Simulation summary

Q: What does r2SCAN+rVV10 give for triclinic VSbO<sub>2</sub>F<sub>6</sub> (space group P-1)?
A: The single-crystal elastic constant C11 is 31.5 GPa, the single-crystal elastic constant C12 is 10.1 GPa, the single-crystal elastic constant C13 is 8.0 GPa, the single-crystal elastic constant C22 is 41.4 GPa, the single-crystal elastic constant C23 is 1.3 GPa and the single-crystal elastic constant C33 is 49.4 GPa.

Q: What does DFT-r2SCAN give for cubic CaLaZn<sub>4</sub> (space group F-43m)?
A: The computed E<sub>g</sub> is 0.0 eV.

Q: What does r2SCAN+rVV10 give for triclinic C<sub>26</sub>H<sub>28</sub>O<sub>4</sub> (space group P-1)?
A: The 2p-projected electron count per C site in the occupied bands is 2.8, the normalized first moment of the occupied C 2p projected density of states about the VBM is -5.05 eV, the 1s-projected electron count per H site in the occupied bands is 0.7, the normalized first moment of the occupied H 1s projected density of states about the VBM is -5.67 eV, the 2p-projected electron count per O site in the occupied bands is 4.3 and the normalized first moment of the occupied O 2p projected density of states about the VBM is -3.95 eV.

Task: estimate the DFT-r2SCAN result for orthorhombic La<sub>3</sub>RhAg (space group Pnma).
Answer: lanthanum 5d density of states at the Fermi energy per eV per lanthanum atom 1.05, lanthanum 4f density of states at the Fermi energy per eV per lanthanum atom 0.11, rhodium 4d density of states at the Fermi energy per eV per rhodium atom 0.18 and silver 4d density of states at the Fermi energy per eV per silver atom 0.047

Q: What does DFT-r2SCAN give for orthorhombic LaPdAl<sub>4</sub> (space group Cmcm)?
A: The shear modulus μ is 55.6 GPa, the elastic modulus is 137 GPa, the Poisson ratio is 0.24, the volumetric mass density is 5.01 g/cc, the B is 86.2 GPa and the A^U is 0.17.

Task: estimate the r2SCAN+rVV10 result for Ra2PaP3 (space group C2/m).
Answer: closest Pa–P contact distance 2.81 angstrom and closest Ra–P contact distance 3.16 angstrom

Q: What does r2SCAN+rVV10 give for orthorhombic TlMgIn<sub>2</sub>Br<sub>5</sub> (space group Cmc2<sub>1</sub>)?
A: The cell volume per atom is 33 Å3/atom.

Task: estimate the DFT-r2SCAN result for orthorhombic La<sub>2</sub>AgAu<sub>3</sub> (space group Imm2).
Answer: cell volume per atom 25 Å3/atom